Simulation summary

formula  system  theory  remark  result
hydroxylated α-cristobalite SiO2(101) with 4.9 single silanols per nm²  reaction O-H* + SiMe3(OEt) → O-SiMe3* + EtOH (first ligand exchange), 1.63 nm² cell  ωB97M-V//r2SCAN+rVV10  r2SCAN+rVV10 missed its lab check on barriers  surface reaction barrier from the adsorbed reactant, E_act 1.24 eV; transition state energy with respect to the isolated reactants 0.37 eV; reverse activation barrier measured from the adsorbed final state 1.70 eV; effective energy barrier including the desorption step (largest climb from any state to any later state) 1.24 eV
H-covered Si(001)-(2×1) with unrebonded SB step edges, apart from the reacting sites  reaction B2H6(g) → BH3* + BH3(g) (dissociative adsorption) at two neighbouring atoms of a step's edge (bare Si and bare Si), 4.73 nm² cell  r2SCAN+rVV10  this method missed its lab check on barriers; a spin crossing wasn't calculated; no saddle was found  surface reaction barrier from the adsorbed reactant, E_act 1.29 eV; effective energy barrier including the desorption step (largest climb from any state to any later state) 1.29 eV